Calculated properties

tetragonal Y2TiNbGe2 (No. 115), neutral Y monovacancy, 24-atom cell / MS2 / DOS within ~0.4 eV of EF: 0.793 states/eV per atom
orthorhombic La4Pt3Zn (No. 25), neutral La monovacancy (next to 3 Pt and 4 Zn), 32-atom cell / DFT (PBEsol) / DOS within ~0.4 eV of EF: 0.790 states/eV per atom
trigonal Ni5Cu3In4 (No. 156), Pb dopant on an In site (next to 3 Cu, 3 In and 8 Ni), 1 in 12 / DFT (r2SCAN) / DOS within ~0.4 eV of EF: 0.540 states/eV per atom
orthorhombic YHfNi2Al4 (No. 38) / r2SCAN+rVV10 / DOS within ~0.4 eV of EF: 0.309 states/eV per atom
SrCa2Pt9 (C2/m) / DFT (r2SCAN) / DOS within ~0.4 eV of EF: 0.535 states/eV per atom
monoclinic Hf5AlSn2 (No. 15), neutral Hf monovacancy (6-fold site), 32-atom cell / optB88-vdW / DOS within ~0.4 eV of EF: 0.930 states/eV per atom
monoclinic Rh3IrGe4 (No. 6), neutral C interstitial defect, 32-atom cell / r2SCAN+SOC / DOS within ~0.4 eV of EF: 0.271 states/eV per atom
tetragonal Ti2C (No. 141), Gd dopant on a Ti site, 1 in 16 / DFT (PBEsol) / DOS within ~0.4 eV of EF: 0.587 states/eV per atom / spin polarisation near the Fermi level: -1.15 % / net spin magnetisation per cell: 7.109 Bohr magnetons / largest local magnetic moment (spin contribution): 6.820 Bohr magnetons
HfZr5P6 (C2/m), Ti substituting for Zr (site 3 of 3), 1 in 15 / DFT (r2SCAN) / DOS within ~0.4 eV of EF: 0.511 states/eV per atom
monoclinic MgPt2Si2 (No. 12) / r2SCAN+SOC / DOS within ~0.4 eV of EF: 0.266 states/eV per atom
orthorhombic Sr2Au3AgAl4 (No. 21), Ga dopant on an Al site (site 3 of 3), 1 in 12 / hybrid DFT (HSE06) / DOS within ~0.4 eV of EF: 0.397 states/eV per atom
monoclinic Ca4Cu (No. 9), Ag dopant on a Cu site, 1 in 6 / SCAN+rVV10 / DOS within ~0.4 eV of EF: 0.889 states/eV per atom
rhombohedral Sc3Hf5N8 (No. 166), neutral N monovacancy (next to 4 Hf and 2 Sc), 32-atom cell / r2SCAN+SOC / DOS within ~0.4 eV of EF: 0.237 states/eV per atom
monoclinic La3Ag5Zn6 (No. 12) / SG4 / DOS within ~0.4 eV of EF: 0.596 states/eV per atom
orthorhombic Si5C7 (No. 25), As dopant on a Si site (site 4 of 5), 1 in 20 / GFN1-xTB (tight binding) / DOS within ~0.4 eV of EF: 0.116 states/eV per atom
Y3Pd2Al7 (R-3m), Si substituting for Al (6-fold site), 14.3% Si / optB88-vdW (remark: doubtful: the average over energy may be far from the value at the Fermi level itself, and can even change the other way) / DOS within ~0.4 eV of EF: 0.438 states/eV per atom
trigonal TaSn2 (No. 151) / MVS / DOS within ~0.4 eV of EF: 0.385 states/eV per atom
orthorhombic WRuIr2O8 (No. 35) / DFT (PBEsol) / DOS within ~0.4 eV of EF: 0.500 states/eV per atom
Sr6AlInO2 (Fm-3m) / DFT (PBEsol) / DOS within ~0.4 eV of EF: 0.693 states/eV per atom / isotropic shear modulus μ (Hill approximation): 21.44 GPa / Young's modulus (Voigt–Reuss–Hill average): 55.12 GPa / highest Gamma-point phonon wavenumber of the calculated cell: 297.3 cm-1 / mixing enthalpy with respect to Pm-3m Sr3InO and Pm-3m Sr3AlO: 0.360 meV/atom / ν (Hill average): 0.285
monoclinic IrNiCu2Ag3 (No. 8) / DFT-LDA / DOS within ~0.4 eV of EF: 0.795 states/eV per atom
Ir3Si (I4/mcm), In substituting for Ir (13-fold site), 1 in 24 / optB86b-vdW / DOS within ~0.4 eV of EF: 0.565 states/eV per atom
tetragonal Ti4RhPd (No. 123), neutral Ti monovacancy (next to 1 Pd, 4 Rh and 9 Ti), 54-atom cell / hybrid DFT (HSE06) / DOS within ~0.4 eV of EF: 0.556 states/eV per atom
tetragonal TiCo2Ni3Al4 (No. 99) / DFT (r2SCAN) / DOS within ~0.4 eV of EF: 0.625 states/eV per atom
pyrite-type IrO2, F dopant on an O site, 6.25% F / DFT (PBEsol) / DOS within ~0.4 eV of EF: 0.593 states/eV per atom